Relaxed structures from a DFT study of the reaction CH3CH2I* → C2H5* + I* on Ir(111) precovered with 2.9 PF3 per nm²

They can include metastable forms and reference structures, such as a clean host or a free molecule. Learned potentials proposed many of the starting structures, and made any amorphous part.

A slab (F9Ir96P3), relaxed in rev-vdW-DF2 with the first 64 atoms held:
108
Lattice="10.9144 0 0 -5.4572 9.4522 0 0 0 30" pbc="T T F"
Ir 1.364 0.788 6
Ir 4.093 0.788 6
Ir 6.822 0.788 6
Ir 9.55 0.788 6
Ir 0 3.151 6
Ir 2.729 3.151 6
Ir 5.457 3.151 6
Ir 8.186 3.151 6
Ir -1.364 5.514 6
Ir 1.364 5.514 6
Ir 4.093 5.514 6
Ir 6.822 5.514 6
Ir -2.729 7.877 6
Ir 0 7.877 6
Ir 2.729 7.877 6
Ir 5.457 7.877 6
Ir 0 0 8.228
Ir 2.729 0 8.228
Ir 5.457 0 8.228
Ir 8.186 0 8.228
Ir -1.364 2.363 8.228
Ir 1.364 2.363 8.228
Ir 4.093 2.363 8.228
Ir 6.822 2.363 8.228
Ir -2.729 4.726 8.228
Ir 0 4.726 8.228
Ir 2.729 4.726 8.228
Ir 5.457 4.726 8.228
Ir -4.093 7.089 8.228
Ir -1.364 7.089 8.228
Ir 1.364 7.089 8.228
Ir 4.093 7.089 8.228
Ir 0 1.575 10.456
Ir 2.729 1.575 10.456
Ir 5.457 1.575 10.456
Ir 8.186 1.575 10.456
Ir -1.364 3.938 10.456
Ir 1.364 3.938 10.456
Ir 4.093 3.938 10.456
Ir 6.822 3.938 10.456
Ir -2.729 6.301 10.456
Ir 0 6.301 10.456
Ir 2.729 6.301 10.456
Ir 5.457 6.301 10.456
Ir -4.093 8.665 10.456
Ir -1.364 8.665 10.456
Ir 1.364 8.665 10.456
Ir 4.093 8.665 10.456
Ir 1.364 0.788 12.684
Ir 4.093 0.788 12.684
Ir 6.822 0.788 12.684
Ir 9.55 0.788 12.684
Ir 0 3.151 12.684
Ir 2.729 3.151 12.684
Ir 5.457 3.151 12.684
Ir 8.186 3.151 12.684
Ir -1.364 5.514 12.684
Ir 1.364 5.514 12.684
Ir 4.093 5.514 12.684
Ir 6.822 5.514 12.684
Ir -2.729 7.877 12.684
Ir 0 7.877 12.684
Ir 2.729 7.877 12.684
Ir 5.457 7.877 12.684
Ir 1.368 2.349 14.897
Ir 4.107 2.356 14.888
Ir 6.826 2.368 14.916
Ir 9.548 2.356 14.887
Ir -0.005 4.729 14.899
Ir 2.742 4.73 14.897
Ir 5.472 4.723 14.912
Ir 8.179 4.72 14.912
Ir -4.087 7.086 14.887
Ir -1.362 7.098 14.913
Ir 1.369 7.095 14.887
Ir 4.101 7.101 14.914
Ir -2.718 9.44 14.912
Ir -0.002 9.446 14.916
Ir 2.738 9.447 14.916
Ir 5.452 9.44 14.914
Ir 0.014 1.591 17.074
Ir 2.73 1.591 17.068
Ir 5.454 1.575 17.068
Ir 8.206 1.573 17.068
Ir -1.324 3.93 17.069
Ir 1.38 3.929 17.075
Ir 4.082 3.929 17.073
Ir -2.726 6.297 17.071
Ir 0.027 6.273 17.073
Ir 2.722 6.28 17.069
Ir 5.475 6.297 17.069
Ir 1.382 8.647 17.068
Ir -4.074 8.651 17.069
Ir 6.834 3.93 17.303
Ir -1.349 8.655 17.304
Ir 4.109 8.657 17.303
P 6.834 3.926 19.458
P -1.343 8.654 19.458
P 4.11 8.659 19.458
F 3.412 0.374 20.231
F 8.866 0.385 20.227
F 6.176 2.721 20.223
F 8.203 3.958 20.227
F 6.12 5.096 20.228
F -2.005 7.452 20.225
F 3.445 7.464 20.228
F 0.03 8.675 20.222
F 5.483 8.681 20.223
